rhombohedral Mg2YbWO6 in R3
functional: r2SCAN
average electron effective mass: 1.98 m_e

CsLi2I3 in P-4m2
functional: MN12-SX
average electron effective mass: 0.37 m_e

triclinic Mg4Sn3GeAs8 in P1, +2% [001] uniaxial strain, lateral dimensions fixed
functional: PBEsol
average electron effective mass: 0.06 m_e

Mg2ZnBN3 in P63/mmc, -2.25% biaxial strain in the (0001) plane, other dimensions held
functional: r2SCAN
average electron effective mass: 0.26 m_e